compound	symmetry	case	functional	remark	surface energy [J/m²]
pyrite-type PdSe2	-	(111) slab, 11.0 Å film	r2SCAN	doubtful: it includes the strain energy of another functional's geometry	0.73
IrZr2	I4/mcm	(101) slab, 10.6 Å film	PET-MAD-S 1.6 (machine-learned potential)	-	1.91
BaSi	Cmcm	(001) slab, 4.1 Å film	PBEsol	-	0.63
Al2AsGaP2	Imm2	(010) slab, 5.9 Å film	PBE	-	0.95
HfO4Sn	Cmmm	(010) slab, 6.8 Å film	SevenNet-l3i5 (machine-learned potential)	-	0.96
Ge2NiPd	Pmn2_1	(100) slab, 5.2 Å film	r2SCAN	doubtful: it includes the strain energy of another functional's geometry	1.28
CNbTa	P3m1	(11-20) slab, 9.3 Å film	r2SCAN	-	3.46
N2OSi2	Cmc2_1	(110) slab, 18.9 Å film	r2SCAN	-	2.05
GaIn2N4Y	Cm	(010) slab, 3.6 Å film	SevenNet-l3i5 (machine-learned potential)	-	0.88
C54-Si2Ti	-	(001) slab, 8.6 Å film	PBE	-	1.92
wolframite InO4Ta	P2/c	(001) slab, 10.3 Å film	PET-OMAD-S (machine-learned potential)	-	1.44
ordered Hf0.5Zr0.5N	P4/mmm	(110) slab, 11.3 Å film	PBEsol	-	1.64